K3La2CeSe6 (C2/m, No. 12) by r²SCAN+rVV10 -> Ce 4f electron count per atom (filled states) 1.2, cerium 4f band centre (filled states only, valence band top at zero) -0.24 eV, Se 4p electron count per atom (filled states) 4.8, selenium 4p band centre (filled states only, valence band top at zero) -2.58 eV
ordered ZrBr1.5Cl1.5 (P-62m, No. 189) by r²SCAN+rVV10 -> Zr 4d electron count per atom (filled states) 2.5, zirconium 4d band centre (filled states only, valence band top at zero) -4.30 eV, Br 4p electron count per atom (filled states) 5.3, bromine 4p band centre (filled states only, valence band top at zero) -4.56 eV, Cl 3p electron count per atom (filled states) 5.3, chlorine 3p band centre (filled states only, valence band top at zero) -5.50 eV
Ba2CaUS6 (P2_1/c, No. 14) by r²SCAN+rVV10 -> Ba 5p electron count per atom (filled states) 6.0, barium 5p band centre (filled states only, valence band top at zero) -11.78 eV, U 6d electron count per atom (filled states) 3.0, U 5f electron count per atom (filled states) 2.8, uranium 5f band centre (filled states only, valence band top at zero) -1.09 eV, S 3p electron count per atom (filled states) 4.8
NbIr3 (P6_3/mmc, No. 194) by DFT-r2SCAN -> Nb 4d electron count per atom (filled states) 4.2, occupied Nb 4d band centre relative to E_F -3.45 eV, Ir 5d electron count per atom (filled states) 7.8, occupied Ir 5d band centre relative to E_F -3.63 eV
ordered GeBr0.5Cl1.5 (C2/m, No. 12) by r²SCAN+rVV10 -> Ge 4s electron count per atom (filled states) 1.9, germanium 4s band centre (filled states only, valence band top at zero) -5.67 eV, Ge 4p electron count per atom (filled states) 1.6, Br 4p electron count per atom (filled states) 5.2, bromine 4p band centre (filled states only, valence band top at zero) -2.08 eV, Cl 3p electron count per atom (filled states) 5.3
Ta3V3Pt2 (Pmm2) by DFT-r2SCAN -> Ta 5d electron count per atom (filled states) 4.1, occupied Ta 5d band centre relative to E_F -2.65 eV, V 3d electron count per atom (filled states) 3.9, occupied V 3d band centre relative to E_F -1.62 eV, Pt 5d electron count per atom (filled states) 8.7, occupied Pt 5d band centre relative to E_F -4.62 eV
Ba2ZnGa (P2_1/m, No. 11) by DFT-r2SCAN -> Ga 4p electron count per atom (filled states) 3.5, occupied Ga 4p band centre relative to E_F -1.49 eV
C14H8Cl2N4 (P21/c) by r²SCAN+rVV10 -> C 2p electron count per atom (filled states) 2.7, carbon 2p band centre (filled states only, valence band top at zero) -4.89 eV, H 1s electron count per atom (filled states) 0.7, hydrogen 1s band centre (filled states only, valence band top at zero) -5.70 eV, N 2p electron count per atom (filled states) 3.1, nitrogen 2p band centre (filled states only, valence band top at zero) -4.45 eV
Rh5Pt4Ga4 (I4/m, No. 87) by DFT-r2SCAN -> Rh 4d electron count per atom (filled states) 8.3, occupied Rh 4d band centre relative to E_F -2.51 eV, Pt 5d electron count per atom (filled states) 9.0, occupied Pt 5d band centre relative to E_F -3.39 eV, Ga 4s electron count per atom (filled states) 1.1, occupied Ga 4s band centre relative to E_F -7.56 eV
BaInGe (P6_3/mmc, No. 194) by DFT-r2SCAN -> Ge 4s electron count per atom (filled states) 1.5, occupied Ge 4s band centre relative to E_F -8.41 eV, Ge 4p electron count per atom (filled states) 3.3, occupied Ge 4p band centre relative to E_F -2.34 eV
Ba2CuZn6Ga (R-3m, No. 166) by DFT-r2SCAN -> Ga 4s electron count per atom (filled states) 1.6, occupied Ga 4s band centre relative to E_F -6.22 eV, Ga 4p electron count per atom (filled states) 3.6, occupied Ga 4p band centre relative to E_F -2.37 eV
La2IrCu2 (C2/m, No. 12) by DFT-r2SCAN -> Cu 3d electron count per atom (filled states) 9.7, occupied Cu 3d band centre relative to E_F -3.00 eV
TlSn2Br5 (I4/mcm, No. 140) by r²SCAN+rVV10 -> Br 4p electron count per atom (filled states) 5.3, bromine 4p band centre (filled states only, valence band top at zero) -1.97 eV
Zr6AgTe2 (P-62m, No. 189) by DFT-r2SCAN -> Te 5p electron count per atom (filled states) 4.2, occupied Te 5p band centre relative to E_F -5.13 eV
Zr4C3 (C2/m, No. 12) by DFT-r2SCAN -> Zr 4d electron count per atom (filled states) 2.8, C 2p electron count per atom (filled states) 3.3, occupied C 2p band centre relative to E_F -3.03 eV
Y2Ga3Si (Pmm2, No. 25) by DFT-r2SCAN -> Y 4d electron count per atom (filled states) 2.1, occupied Y 4d band centre relative to E_F -2.30 eV, Ga 4s electron count per atom (filled states) 0.9, occupied Ga 4s band centre relative to E_F -7.78 eV, Ga 4p electron count per atom (filled states) 2.4, occupied Ga 4p band centre relative to E_F -3.38 eV
VBrF (C2/m) by r²SCAN+U+rVV10 -> V 3d electron count per atom (filled states) 3.5, vanadium 3d band centre (filled states only, valence band top at zero) -0.84 eV, Br 4p electron count per atom (filled states) 5.4, bromine 4p band centre (filled states only, valence band top at zero) -3.50 eV, F 2p electron count per atom (filled states) 5.7, fluorine 2p band centre (filled states only, valence band top at zero) -6.08 eV
YScGa4 (F-43m) by DFT-r2SCAN -> Y 4d electron count per atom (filled states) 2.2, occupied Y 4d band centre relative to E_F -2.22 eV, Sc 3d electron count per atom (filled states) 1.8, occupied Sc 3d band centre relative to E_F -1.50 eV, Ga 4s electron count per atom (filled states) 1.0, occupied Ga 4s band centre relative to E_F -6.69 eV
C12H24Cl4CuN6O8S2 (P-1) by r²SCAN+rVV10 -> Cl 3p electron count per atom (filled states) 5.0, chlorine 3p band centre (filled states only, valence band top at zero) -3.92 eV
LaYGaAl (F-43m) by DFT-r2SCAN -> Ga 4s electron count per atom (filled states) 1.2, occupied Ga 4s band centre relative to E_F -6.14 eV, Ga 4p electron count per atom (filled states) 2.0, occupied Ga 4p band centre relative to E_F -1.83 eV, Al 3p electron count per atom (filled states) 2.0, occupied Al 3p band centre relative to E_F -1.71 eV
Y2ZnTe4 (Pnma) by r²SCAN+rVV10 -> Y 4d electron count per atom (filled states) 1.8, Zn 3d electron count per atom (filled states) 10, zinc 3d band centre (filled states only, valence band top at zero) -6.89 eV, Te 5s electron count per atom (filled states) 1.7, tellurium 5s band centre (filled states only, valence band top at zero) -10.61 eV, Te 5p electron count per atom (filled states) 4.8
C13H10BrN3O3 (P-1, No. 2) by r²SCAN+rVV10 -> C 2p electron count per atom (filled states) 2.6, carbon 2p band centre (filled states only, valence band top at zero) -5.09 eV, H 1s electron count per atom (filled states) 0.7, hydrogen 1s band centre (filled states only, valence band top at zero) -5.66 eV, O 2p electron count per atom (filled states) 4.5, oxygen 2p band centre (filled states only, valence band top at zero) -3.50 eV
Ta2Cr3Ge (P6_3/mmc, No. 194) by DFT-r2SCAN -> Ge 4p electron count per atom (filled states) 3.0, occupied Ge 4p band centre relative to E_F -4.27 eV
SrBi (P6_3/mmc, No. 194) by r²SCAN+rVV10 -> Bi 6s electron count per atom (filled states) 1.8, occupied Bi 6s band centre relative to E_F -10.06 eV, Bi 6p electron count per atom (filled states) 4.4, occupied Bi 6p band centre relative to E_F -1.40 eV
Sr3In2(SeO3)6 (R-3c) by DFT-r2SCAN -> O 2p electron count per atom (filled states) 4.9, oxygen 2p band centre (filled states only, valence band top at zero) -2.42 eV
Y2(SO4)3 (R-3c, No. 167) by DFT-r2SCAN -> Y 4d electron count per atom (filled states) 1.1, yttrium 4d band centre (filled states only, valence band top at zero) -4.02 eV, S 3p electron count per atom (filled states) 1.2, sulfur 3p band centre (filled states only, valence band top at zero) -6.07 eV, O 2p electron count per atom (filled states) 4.9, oxygen 2p band centre (filled states only, valence band top at zero) -2.67 eV
SrNi4B4 (P42/n) by DFT-r2SCAN -> Ni 3d electron count per atom (filled states) 8.7, occupied Ni 3d band centre relative to E_F -2.67 eV, B 2p electron count per atom (filled states) 2.7, occupied B 2p band centre relative to E_F -4.17 eV
BaAu2F12 (P-4m2, No. 115) by r²SCAN+rVV10 -> Ba 5p electron count per atom (filled states) 6.0, barium 5p band centre (filled states only, valence band top at zero) -9.42 eV, Au 5d electron count per atom (filled states) 7.9, gold 5d band centre (filled states only, valence band top at zero) -5.17 eV, F 2p electron count per atom (filled states) 5.5, fluorine 2p band centre (filled states only, valence band top at zero) -2.23 eV
thiospinel Lu2FeS4 by DFT-r2SCAN -> Lu 5d electron count per atom (filled states) 1.9, Lu 4f electron count per atom (filled states) 14, lutetium 4f band centre (filled states only, valence band top at zero) -4.86 eV, Fe 3d electron count per atom (filled states) 6.3, iron 3d band centre (filled states only, valence band top at zero) -3.38 eV, S 3p electron count per atom (filled states) 4.8
Rh2InAs (P2_1/c, No. 14) by DFT-r2SCAN -> As 4s electron count per atom (filled states) 1.6, occupied As 4s band centre relative to E_F -12.14 eV, As 4p electron count per atom (filled states) 3.3, occupied As 4p band centre relative to E_F -4.72 eV
Na2TbTmSe4 (P2/m, No. 10) by r²SCAN+rVV10 -> Tb 5d electron count per atom (filled states) 1.8, Tm 5d electron count per atom (filled states) 1.8, Se 4p electron count per atom (filled states) 4.9, selenium 4p band centre (filled states only, valence band top at zero) -1.75 eV
CaZrTeO6 (P-31c) by DFT-r2SCAN -> O 2p electron count per atom (filled states) 5.0, oxygen 2p band centre (filled states only, valence band top at zero) -1.81 eV